DFT results

formula	symmetry	functional	screening wave vector [Å⁻¹]
antifluorite Mg$_{2}$Ge	Fm$\bar{3}$m	a fit to the RPA's screening (on r2SCAN's bands)	1.13
SrWN$_{3}$	P2$_{1}$/c	a fit to the RPA's screening (on r2SCAN's bands)	1.35
Ca2Hf3O8	C2/m	a fit to the RPA's screening (on r2SCAN's bands)	1.40
BiGaTeO$_{6}$	P312	a fit to the RPA's screening (on r2SCAN's bands)	1.38